First-principles data

* a-In–Ga–Zn–O with cation ratio In:Ga:Zn = 3:1:1, O atom (bonded to 2 In and 2 Zn; 3.54 Å from the defect) at interstitial H (charge +1; as a hydroxyl; nearest metals In at 2.3 Å, In at 2.6 Å, In at 2.7 Å, In at 2.9 Å and In at 3.3 Å): DFT (r2SCAN) (remark: such values missed their lab check; a learned potential made the glass; includes a lasting rearrangement of the glass) ¹⁷O quadrupolar coupling constant C_Q 3.91 MHz, electric field gradient asymmetry parameter 0.76
* amorphous In-Ga-Zn oxide (In:Ga:Zn = 3:1:2), O atom (bonded to 3 In and 1 Zn; 2.95 Å from the defect) at an O vacancy (charge +2; the missing O was bonded to 4 In; nearest metals In at 2.3 Å, In at 2.4 Å, In at 2.5 Å, In at 2.6 Å and Ga at 3.5 Å): LAK on r2SCAN geometries (remark: such values missed their lab check; a learned potential made the glass) ¹⁷O quadrupolar coupling constant C_Q 2.64 MHz
* amorphous Ga2O3, O atom (bonded to 3 Ga; 2.97 Å from the defect) at an O vacancy holding one H (charge +1; as H on metal; the missing O was bonded to 3 Ga; nearest metals Ga at 1.7 Å, Ga at 1.9 Å, Ga at 2.8 Å, Ga at 2.9 Å and Ga at 3.2 Å): LAK on r2SCAN geometries (remark: such values missed their lab check; a learned potential made the glass) ¹⁷O quadrupolar coupling constant C_Q 5.86 MHz
* amorphous Ga-Zn-O with Ga:Zn = 5:1, O atom (bonded to 3 Ga at 1.81 to 1.96 Å), defect-free, quenched sample 4: LAK on r2SCAN geometries (remark: such values missed their lab check; a learned potential made the glass) ¹⁷O quadrupolar coupling constant C_Q 4.78 MHz
* amorphous Ga-Zn-O with Ga:Zn = 1:5, O atom (bonded to 1 Ga and 3 Zn at 1.85 to 2.29 Å), defect-free, quenched sample 6: LAK on r2SCAN geometries (remark: such values missed their lab check; a learned potential made the glass) ¹⁷O quadrupolar coupling constant C_Q 3.11 MHz
* amorphous Ga-Zn oxide (Ga:Zn = 2:1), O atom (bonded to 2 Ga and 1 Zn; 3.27 Å from the defect) at interstitial H (charge -1; as H on metal; nearest metals Zn at 1.6 Å, Zn at 1.7 Å, Zn at 2.8 Å, Ga at 3.0 Å and Zn at 3.1 Å): DFT (r2SCAN) (remark: such values missed their lab check; a learned potential made the glass; usually not the lowest form at this charge) ¹⁷O quadrupolar coupling constant C_Q 5.09 MHz, electric field gradient asymmetry parameter 0.87
* amorphous Ga-Zn-O with Ga:Zn = 1:2, O atom (bonded to 1 Ga and 3 Zn; 3.02 Å from the defect) at an O vacancy holding one H (charge +1; as H on metal; the missing O was bonded to 1 Ga and 2 Zn; nearest metals Ga at 1.8 Å, Zn at 1.9 Å, Zn at 2.6 Å, Zn at 3.4 Å and Ga at 3.4 Å): DFT (r2SCAN) (remark: such values missed their lab check; a learned potential made the glass; the sign means little, as η is near 1) ¹⁷O quadrupolar coupling constant C_Q 2.36 MHz, electric field gradient asymmetry parameter 0.95
* amorphous Ga-Zn oxide (Ga:Zn = 1:1), O atom (bonded to 1 Ga and 3 Zn at 1.88 to 2.13 Å), defect-free, quenched sample 3: LAK on r2SCAN geometries (remark: such values missed their lab check; a learned potential made the glass) ¹⁷O quadrupolar coupling constant C_Q -1.62 MHz
* a-In–Ga–Zn–O with cation ratio In:Ga:Zn = 2:3:1, O atom (bonded to 1 In, 1 Ga and 1 Zn; 2.70 Å from the defect) at an O vacancy holding one H (charge -1; as H on metal; the missing O was bonded to 2 In and 1 Ga; nearest metals In at 1.6 Å, Ga at 2.4 Å, In at 2.4 Å, Ga at 2.8 Å and Zn at 3.1 Å): HSE06 on r2SCAN geometries (remark: such values missed their lab check; a learned potential made the glass; metals trap two of the electrons, and in HSE06 such forms are almost never as stable as charge +1) ¹⁷O quadrupolar coupling constant C_Q 5.55 MHz
* amorphous In-Ga-O with In:Ga = 1:1, O atom (bonded to 2 In and 1 Ga; 3.06 Å from the defect) at an O vacancy with one H 3.2 Å away (charge -1; as H on metal; the missing O was bonded to 1 In and 2 Ga; the metals nearest to the vacant site are In at 1.7 Å, Ga at 1.7 Å, Ga at 2.2 Å, Ga at 2.6 Å and Ga at 3.5 Å): DFT (r2SCAN) (remark: such values missed their lab check; a learned potential made the glass; metals trap two of the electrons, and in HSE06 such forms are almost never as stable as charge +1; includes a lasting rearrangement of the glass) ¹⁷O quadrupolar coupling constant C_Q 5.42 MHz, electric field gradient asymmetry parameter 0.53
* amorphous In-Ga-O with In:Ga = 1:5, O atom (bonded to 3 Ga; 2.53 Å from the defect) at an O vacancy holding two H (charge 0; as two H on metals; the missing O was bonded to 3 Ga; nearest metals Ga at 1.9 Å, Ga at 1.9 Å, Ga at 2.1 Å, Ga at 3.1 Å and Ga at 3.6 Å): HSE06 on r2SCAN geometries (remark: such values missed their lab check; a learned potential made the glass) ¹⁷O quadrupolar coupling constant C_Q 5.27 MHz
* amorphous In-Zn oxide (In:Zn = 1:2), O atom (bonded to 1 In and 3 Zn; 3.64 Å from the defect) at interstitial H (charge -1; as H on metal; nearest metals Zn at 1.8 Å, In at 2.0 Å, In at 2.1 Å, Zn at 2.9 Å and Zn at 2.9 Å): DFT (r2SCAN) (remark: such values missed their lab check; a learned potential made the glass; usually not the lowest form at this charge; includes a lasting rearrangement of the glass; the sign means little, as η is near 1) ¹⁷O quadrupolar coupling constant C_Q -2.19 MHz, electric field gradient asymmetry parameter 0.94
* amorphous In-Ga-Zn oxide (In:Ga:Zn = 3:2:1), O atom (bonded to 2 In, 1 Ga and 1 Zn; 3.36 Å from the defect) at an O vacancy (charge 0; the missing O was bonded to 2 In and 1 Ga; nearest metals In at 1.5 Å, In at 1.8 Å, Ga at 2.2 Å, In at 3.6 Å and Ga at 3.7 Å): HSE06 on r2SCAN geometries (remark: such values missed their lab check; a learned potential made the glass; the structure isn't a minimum in HSE06) ¹⁷O quadrupolar coupling constant C_Q 3.35 MHz
* amorphous In-Ga-O with In:Ga = 3:1, O atom (bonded to 4 In; 3.15 Å from the defect) at an O vacancy (charge +2; the missing O was bonded to 3 In; nearest metals In at 2.4 Å, In at 2.6 Å, In at 2.8 Å, In at 2.8 Å and Ga at 2.9 Å): DFT (r2SCAN) (remark: such values missed their lab check; a learned potential made the glass) ¹⁷O quadrupolar coupling constant C_Q 4.05 MHz, electric field gradient asymmetry parameter 0.35
* amorphous InGaZnO4, O atom (bonded to 2 In, 1 Ga and 1 Zn; 2.90 Å from the defect) at interstitial H (charge -1; as H on metal; nearest metals Zn at 1.6 Å, In at 1.9 Å, Zn at 2.5 Å, Ga at 3.5 Å and Ga at 3.5 Å): LAK on r2SCAN geometries (remark: such values missed their lab check; a learned potential made the glass; usually not the lowest form at this charge) ¹⁷O quadrupolar coupling constant C_Q 1.57 MHz
* amorphous In-Zn-O with In:Zn = 5:1, O atom (neighbours In at 2.09 Å (which has 5 O), In at 2.12 Å (5 O), In at 2.24 Å (6 O), In at 2.50 Å (5 O); 2.54 Å from the defect) at interstitial H (charge -1; as H on metal; nearest metals In at 1.8 Å, In at 2.2 Å, In at 2.8 Å, In at 3.0 Å and In at 3.3 Å): HSE06 on r2SCAN geometries (remark: such values missed their lab check; a learned potential made the glass; the structure isn't a minimum in HSE06; usually not the lowest form at this charge; the sign means little, as η is near 1) ¹⁷O quadrupolar coupling constant C_Q -3.61 MHz, electric field gradient asymmetry parameter 0.94
* a-In–Ga–Zn–O with cation ratio In:Ga:Zn = 10:1:1, O atom (neighbours Zn at 1.96 Å (which has 4 O), In at 2.15 Å (5 O), In at 2.27 Å (6 O), In at 2.33 Å (6 O); 2.14 Å from the defect) at an O vacancy (charge +2; the missing O was bonded to 2 In and 2 Zn; nearest metals Zn at 2.2 Å, In at 2.3 Å, In at 2.5 Å, Zn at 2.5 Å and In at 3.4 Å): LAK on r2SCAN geometries (remark: such values missed their lab check; a learned potential made the glass; the sign means little, as η is near 1) ¹⁷O quadrupolar coupling constant C_Q -2.17 MHz, electric field gradient asymmetry parameter 0.99
* a-In–Ga–Zn–O with cation ratio In:Ga:Zn = 4:1:1, O atom (bonded to 4 In at 2.09 to 2.41 Å), defect-free, quenched sample 6: r2SCAN with semicore states (remark: such values missed their lab check; a learned potential made the glass) ¹⁷O quadrupolar coupling constant C_Q -2.42 MHz
* a-In–Ga–Zn–O with cation ratio In:Ga:Zn = 1:4:1, O atom (bonded to 2 Ga and 1 Zn at 1.86 to 1.89 Å), defect-free, quenched sample 5: r2SCAN with semicore states (remark: such values missed their lab check; a learned potential made the glass) ¹⁷O quadrupolar coupling constant C_Q 4.98 MHz
* amorphous In-Ga-O with In:Ga = 1:2, O atom (bonded to 2 In and 1 Ga; 3.41 Å from the defect) at an O vacancy holding two H (charge +2; as one H on metal and a hydroxyl; the missing O was bonded to 2 Ga; nearest metals Ga at 1.8 Å, Ga at 2.0 Å, Ga at 2.7 Å, In at 3.3 Å and In at 3.5 Å): DFT (r2SCAN) (remark: such values missed their lab check; a learned potential made the glass) ¹⁷O quadrupolar coupling constant C_Q 5.63 MHz, electric field gradient asymmetry parameter 0.33
* a-In–Ga–Zn–O with cation ratio In:Ga:Zn = 2:1:3, O atom (bonded to 3 In; 3.91 Å from the defect) at interstitial H (charge -1; as H on metal; nearest metals Ga at 1.6 Å, In at 2.1 Å, In at 2.9 Å, Zn at 3.4 Å and Ga at 3.7 Å): HSE06 on r2SCAN geometries (remark: such values missed their lab check; a learned potential made the glass; usually not the lowest form at this charge; includes a lasting rearrangement of the glass) ¹⁷O quadrupolar coupling constant C_Q 4.08 MHz
* amorphous In-Zn-O with In:Zn = 1:3, O atom (bonded to 1 In and 3 Zn; 2.69 Å from the defect) at interstitial H (charge -1; as H on metal; nearest metals Zn at 1.6 Å, Zn at 1.7 Å, Zn at 2.0 Å, Zn at 2.6 Å and Zn at 3.4 Å): HSE06 on r2SCAN geometries (remark: such values missed their lab check; a learned potential made the glass; usually not the lowest form at this charge) ¹⁷O quadrupolar coupling constant C_Q -2.28 MHz
* a-In–Ga–Zn–O with cation ratio In:Ga:Zn = 1:2:1, O atom (bonded to 1 In, 2 Ga and 1 Zn; 3.88 Å from the defect) at an O vacancy with one H 2.4 Å away (charge -1; as H on metal; the missing O was bonded to 3 Ga; the metals nearest to the vacant site are Ga at 1.4 Å, Zn at 2.0 Å, Ga at 2.3 Å, Zn at 3.0 Å and Ga at 3.2 Å): LAK on r2SCAN geometries (remark: such values missed their lab check; a learned potential made the glass; metals trap two of the electrons, and in HSE06 such forms are almost never as stable as charge +1) ¹⁷O quadrupolar coupling constant C_Q 1.91 MHz
* In2O3 (amorphous), O atom (bonded to 4 In; to 3 In without the defect; 3.38 Å from the defect) at an O vacancy with one H 3.8 Å away (charge -1; as H on metal; the missing O was bonded to 3 In; the metals nearest to the vacant site are In at 1.8 Å, In at 1.9 Å, In at 2.2 Å, In at 3.5 Å and In at 3.5 Å): HSE06 on r2SCAN geometries (remark: such values missed their lab check; a learned potential made the glass; it may ionize in a larger cell; metals trap two of the electrons, and in HSE06 such forms are almost never as stable as charge +1; the sign means little, as η is near 1) ¹⁷O quadrupolar coupling constant C_Q -2.45 MHz